According to r2SCAN, F6 Mo1 Sb1 (P3) (remark: not the ground state; doubtful: it includes the strain energy of another functional's geometry) has an E − E(R-3 ordering) of 0.101 meV/atom.

At the PBEsol level, Ba4BiO6 (R-3c) (+2.4% biaxial strain in the (10-10) plane) shows a V/N of 19.0 Å³ per atom.

At the r2SCAN level, Cu1 Ge3 Sr1 (I4mm) (at the lattice parameters of SrPdGe3) shows an electronic DOS in a window of about ±0.2 eV centered on the Fermi energy of 0.221 states/eV per atom.

At the HSE06 level, Os3 W1 (Pmmn) shows an electronic DOS in a window of about ±0.2 eV centered on the Fermi energy of 0.630 states/eV per atom.

According to r2SCAN, Hg5 S7 Sn2 (C2/m) (under 2 GPa pressure) has a V/N of 21.2 Å³ per atom.

At the PBEsol level, Co5 Fe1 Pd1 (R3m) (-2.4% [11-20] uniaxial strain) shows an electronic DOS in a window of about ±0.2 eV centered on the Fermi energy of 1.078 states/eV per atom, a spin polarization near the Fermi level of -63.75 %, a largest on-site spin moment of 2.438 Bohr magnetons, an energy difference ΔE with respect to the unstrained lattice of 5.908 meV/atom and a uniaxial stress (tension positive) of -7.240 GPa.

At the HSE12s level, Hf1 Mg1 Pt1 Zn1 (P-42m) shows an electronic DOS in a window of about ±0.4 eV centered on the Fermi energy of 0.315 states/eV per atom.

At the PET-MAD-S 1.6 (machine-learned potential) level, Cd1 Cu1 S2 Tl1 (P2/c) shows a bulk elastic modulus of 26 GPa.

According to PBEsol, Ag2 F8 U1 (I4/mmm) (remark: doubtful) has a one-third of the trace of the high-frequency dielectric tensor of 4.672 and a directionally averaged long-wavelength refractive index of 2.162.

According to TASK, Li2 Mg1 Si1 Te4 (I-42m) has a calculated minimum direct band gap of 2.631 eV.

At the PBEsol level, SrCoCu4 (P-6m2) shows an electronic DOS in a window of about ±0.2 eV centered on the Fermi energy of 0.809 states/eV per atom, a spin polarization near the Fermi level of -63.83 % and a largest on-site spin moment of 0.945 Bohr magnetons.

At the HSE06+D3 level, Cl1 P1 Te1 (P3m1) shows a calculated band-gap energy of 1.66 eV.

At the MACE-MPA-0 (machine-learned potential) level, Co4 Si5 V1 (P3m1) shows a frequency of the lowest Γ-point optical mode (negative values denote imaginary frequencies) of 89.47 cm⁻¹.

According to GW (G0W0 from r2SCAN), Cs1 F6 Li1 Zr1 (P312) ((0001)-plane biaxial strain: +3%, cell clamped out of plane) has a calculated minimum direct band gap of 10.72 eV.

According to evGW0@r2SCAN, Cd1 Ge1 Rb2 Se4 (I-4) ([100]–[001] shear strain: +3%) has a calculated minimum direct band gap of 3.151 eV.

At the HSE06 level, hexagonal ZnTe (P6_3mc) (+1.5% (11-20) biaxial strain) shows a length of lattice vector a of 4.372 Å, a lattice parameter c of 7.235 Å, a crystallographic density Dx of 5.420 g/cc, an average distance from each atom to its closest neighbor of 2.669 Å, a minimum first-shell distance around Te of 2.669 Å and a longest Te bond length in the first coordination shell of 2.693 Å. Experiment gives unstrained ZnTe (cubic, F-43m) a density of 5.636 g/cm³ (single crystal, 298 K). Experiment gives unstrained ZnTe (hexagonal high-temperature form, P63mc) a = 4.31, c = 7.09 Å (high-temperature form, above 430 C).

According to HSE06, Hf1 P2 Sc1 (R-3m) (remark: doubtful: it includes the strain energy of another functional's geometry) has a heat of formation of -1.57 eV per atom.

At the HSE06 level, Au2 Nb1 Zn1 (Fm-3m) shows an electronic DOS in a window of about ±0.2 eV centered on the Fermi energy of 0.414 states/eV per atom and an average electron speed at the Fermi level of 5.577 10⁵ m/s.

According to MACE-MPA-0 (machine-learned potential), Ti3Ni4 (I4/mmm) has a heat of formation of -0.35 eV per atom.

At the HSE06+D3 level, C3 I3 N3 (R-3c) (under 3 GPa pressure) shows an electron effective mass of 0.89 m₀.

According to PBEsol+DMFT, Mn3 Sn2 (Pnma) has a largest long-lived d-shell local moment in the paramagnetic state of 2.739 Bohr magnetons and a largest instantaneous d-shell moment m_inst of 3.103 Bohr magnetons.

At the r2SCAN+D3(BJ) level, Br2 I1 Sc1 (C2/m) (+2.4% (001) biaxial strain) shows a direction-averaged hole mass mh (harmonic mean) of 0.752 m₀, an energy difference ΔE with respect to the unstrained lattice of 5.091 meV/atom and an average in-plane stress (σxx + σyy)/2 (tensile > 0) of 1.045 GPa.

According to PET-OMat-S (machine-learned potential), Au1 Pd4 (Immm) has a V/N of 15.8 Å³ per atom.

According to PET-OMat-S (machine-learned potential), Au5 Cr2 Si1 (Pbam) (remark: not the ground state; without LO-TO splitting) has a maximum zone-center phonon frequency (no LO-TO splitting) of 279 cm⁻¹.

At the LDA (VWN) level, V2Re2Mo3 (C2/m) shows an electronic DOS in a window of about ±0.2 eV centered on the Fermi energy of 0.653 states/eV per atom.

At the r2SCAN level, Hf2 Mg1 Ni9 (P4/mmm) ((001)-plane biaxial strain: +2.4%, cell clamped out of plane) shows a calculated band-gap energy of 0.00 eV.

According to SevenNet-l3i5 (machine-learned potential), Fe9 Se8 (Fm-3m) has a V/N of 18.3 Å³ per atom.

According to r2SCANh, C4 F6 (R-3m) (under 1.5 GPa pressure) has a calculated minimum direct band gap of 7.339 eV.

According to LDA, AgGaS2 (P3m1) (+3% uniaxial strain along [11-20]) has an energy difference ΔE with respect to the unstrained lattice of 3.529 meV/atom and a uniaxial stress (tension positive) of 1.994 GPa.

According to PBEsol, Fe1 O1 (P6_3/mmc) has a calculated band-gap energy of 0.00 eV.

According to PBEsol+D3(BJ), Ba5 O1 Sb2 Te1 (P4/mmm) (remark: doubtful: it includes the strain energy of another functional's geometry) has a heat of formation of -1.56 eV per atom.

At the SevenNet-0 (machine-learned potential) level, Eu1 In1 Zn1 (Imm2) (-0.8% (001) biaxial strain) shows a V/N of 25.5 Å³ per atom.